Crystal & Functional & Remark & Result \\
\hline
CCHCH(C)O adsorbed on Ru(0001) & optB88-vdW//rev-vdW-DF2 & the same calculation in rev-vdW-DF2 missed its lab check & ΔEf (vs. CH4(g), H2O(g), H2(g)) 4.62 eV \\
CH3C(CH3)N adsorbed on Mo(321) & r2SCAN+rVV10//rev-vdW-DF2 & the same calculation in rev-vdW-DF2 missed its lab check & ΔEf (vs. CH4(g), NH3(g), H2(g)) 1.01 eV \\